First-principles data

| crystal | symmetry | case | method | remark | result |
|---|---|---|---|---|---|
| diamond (C) | - | complex of a substitutional germanium atom and the hydrogen interstitial (Ge$_{C}$–H$_{i}$), global-minimum configuration found for each charge state | HSE06 | - | hydrostatic strain-induced shift in formation energy for charge state q = +1 at ΔV/V = -1.5%, with E$_F$ at the valence band maximum 656 meV; hydrostatic strain-induced shift in formation energy for charge state q = +1 at ΔV/V = +1.5%, with E$_F$ at the valence band maximum -645 meV; formation energy shift for q = +1 at E$_F$ = E$_V$ under -2% in-plane biaxial strain on (001), energetically preferred orientation 1679 meV; formation energy shift for q = +1 at E$_F$ = E$_V$ under +2% in-plane biaxial strain on (001), energetically preferred orientation -1262 meV; ΔE$_{form}$ (-1% strain, uniaxial stress ∥ [110], q = +1, E$_F$ at VBM, most stable orientation) 362 meV; ΔE$_{form}$ (+1% strain, uniaxial stress ∥ [110], q = +1, E$_F$ at VBM, most stable orientation) -385 meV |
| polar Pca2₁ phase of Hf$_{0.5}$Zr$_{0.5}$O$_2$ with 12.5 cat.% Gd and 12.5 cat.% Ta | - | relaxed lattice parameters and positions (zero stress), one Hf$_{12}$Zr$_{12}$Gd$_4$Ta$_4$O$_{64}$ SQS, no configurational averaging | LDA | not checked against measurements | a 5.214 Å; cell parameter b 5.027 Å; unit-cell parameter c 5.044 Å |
| the reaction CH3NC(CH2)NCH2* → CH3NC(CH2)N* + CH2* on Si-terminated NiSi2(111) | - | - | rev-vdW-DF2 | not checked against measurements | reaction energy for separately adsorbed reactants and products 0.12 eV |
| gaseous GaMe2(OiPr) | - | name: isopropoxodimethylgallium | ωB97X-D3(BJ) | - | vibrational zero-point energy 4.641 eV |
| Ir | Fm$\bar{3}$m | free-standing [100] NW (diameter 0.84 nm), 15-atom repeat unit | r²SCAN | this method missed its lab check on elements' work functions; the relaxation wasn't fully converged; magnetic here, unlike the bulk, perhaps spuriously | Φ 4.93 eV |
| the gas-phase dissociation SiMe(OEt)2 → Si(OEt)2 + CH3 | - | - | PBE0-D3(BJ)//ωB97X-D3(BJ) | not checked against measurements | D_0 1.84 eV |
| amorphous phase of In-Ga-Zn-O with 5:1:3 cation stoichiometry | - | Zn atom (neighbours O at 1.86, 1.88 and 2.05 Å; nearest metal Zn at 2.95 Å; 2.16 Å from the defect) at an O vacancy (charge +1; the missing O was bonded to 1 Ga and 2 Zn; nearest metals Ga at 1.8 Å, Zn at 2.0 Å, Zn at 2.2 Å, In at 2.9 Å and Ga at 3.4 Å) | LAK on r²SCAN geometries | a learned potential made the glass; this form is never the stable one in HSE06 | local s spin magnetization inside the PAW sphere 0.001 electrons; p-orbital spin population in the atom's PAW sphere 0.011 electrons; d-projected spin population within the atomic PAW sphere 0.012 electrons |
| polar Pca2₁ phase of HfO$_2$ with 6.25 cat.% Mg and compensating vacancies on 3.12% of O sites | - | relaxed lattice parameters and positions (zero stress), one Hf$_{30}$Mg$_2$O$_{62}$ SQS, no configurational averaging | r²SCAN | not checked against measurements | a 5.220 Å; cell parameter b 5.035 Å; unit-cell parameter c 5.074 Å |
| isolated system of one neutral argon atom and one neutral technetium atom | - | lowest electronic state obtained, classical binary collision, repulsive part of the potential only, energy in the centre-of-mass frame | scalar-relativistic CCSD(T) | not checked against measurements | MTCS at 100 eV 3.99 Å²; MTCS at 300 eV 2.43 Å²; MTCS at 1000 eV 1.27 Å²; MTCS at 3000 eV 0.614 Å² |
| C at the coincidence interface of Cu(001) with TiN(001) | - | substituting for Cu 0.1 Å from the interface plane, one solute atom per 0.83 nm², matched at 13:9 surface cells, rotated by 33.7°, TiN strained by 1.5% and 1.5% | r²SCAN | not checked against measurements; an idealized interface, with no sites tried inside the TiN | segregation energy relative to an interstitial site in bulk Cu (negative = favorable segregation) -1.23 eV |
| palladium thallium phosphide Pd$_5$TlP | P4/mmm | relaxed using the r2SCAN functional | r²SCAN with spin–orbit coupling + Boltzmann transport with a constant mean free path | the same calculation in r2SCAN missed its lab check; the mean Hall coefficient's sign depends on the scattering that is assumed | initial slope dρ_H/dB of the ordinary Hall resistivity for B ∥ a at 295 K (negative if electron-like) -3.76 ×10⁻¹⁰ m³/C; R$_H$ (ordinary, B → 0, B ∥ c, T = 295 K, negative if electron-like) 4.97 ×10⁻¹⁰ m³/C; low-field ordinary Hall constant at 295 K, averaged over field directions (positive if hole-like) -0.850 ×10⁻¹⁰ m³/C |
| gas-phase reaction Ti(C5Me5)(OEt)3 → Ti(C5Me5)(OEt)2 + OEt | - | - | ωB97M-V//PBE0-D3(BJ) | not checked against measurements | bond dissociation enthalpy (BDE) at 298 K 346.5 kJ mol⁻¹; ΔG$_r$ at 298 K and 1 bar 285 kJ mol⁻¹; ΔG$_r$ at 500 K and 1 bar 241 kJ mol⁻¹; ΔG$_r$ at 700 K and 1 bar 198 kJ mol⁻¹ |